First-principles data

Within r²SCAN, monoclinic K3Na3H4F2 (space group Cm, #8) is found to have a low-frequency dielectric constant of 14.6. trigonal RaMgPH (space group P3m1, #156) was studied in r²SCAN+D3(BJ), where its low-frequency dielectric constant equals 13.7. Within PBEsol, Sr3SeTe2 (space group C2/m) is found to have a low-frequency dielectric constant of 11.7. Within r²SCAN, rhombohedral NaLuTe2 (space group R-3m, #166) is found to have a low-frequency dielectric constant of 13.7.